{"compound": "OH-terminated anatase TiO₂(001) (4.7 terminal OH nm⁻²)", "system": "surface Ti atom (bonded to 4 O, and to O of the adsorbate; 1.4 Å below the adsorbate-free surface's top heavy atom) beside adsorbed atomic O, coverage 0.78 per nm²", "method": "r²SCAN+rVV10", "remark": "the real surface's full reconstruction is left out; a bond of the surface opens", "distance from Ti to its nearest bonded O neighbour [angstrom]": 1.76, "length of the longest titanium–oxygen bond [angstrom]": 2.03, "Ti–O bond length to the adsorbate [angstrom]": 2.07}